First-principles data

Formula & Symmetry & Case & Theory & Calculated band gap [eV] \\
\hline
NiCu2Zn3 & P4/mmm & (110) surface, 5.6 Å film & DFT (PBEsol) & 0.0 \\